Simulation summary

formula  space group  case  theory  distance from the H atom to its nearest neighbour, Hf (charge 0) [Å]  displacement of the H atom from the lattice site (charge 0) [Å]  distance from the H atom to its nearest neighbour, Hf (charge -1) [Å]  displacement of the H atom from the lattice site (charge -1) [Å]
monoclinic HfO2  P21/c  H on O's site, on the 4e site with 3 Hf + 1 O neighbours at a mean 2.19 Å  DFT (r2SCAN)  2.07  0.09  2.03  0.41